Simulation summary

TaSnSSe3 in P3m1, +4.5% shear strain between [11-20] and [1-100]; rVV10 (remark: without LO-TO splitting); top zone-centre optical mode 302 cm^-1
orthorhombic AuBiOTe in Cmme, No. 67, pressure: 1.5 GPa; DFT-PBEsol (remark: without LO-TO splitting); top zone-centre optical mode 378 cm^-1